DFT results

monoclinic HfO2, Ir at an interstitial site, charge +2, spin 1/2, about Ci symmetry, nucleus: Hf with 7 O at 2.02 to 2.29 Å, 4.73 Å from the atom with the most spin, mean of 2 alike by r2SCAN on HSE06 geometries (remark: hardly checked against measurements for such a metal; the isotropic part lacks core polarization) → A_iso(¹⁷⁷Hf) 8.57 MHz, ¹⁷⁷Hf anisotropic hyperfine parameter b (A∥ = a + 2b) 1.49 MHz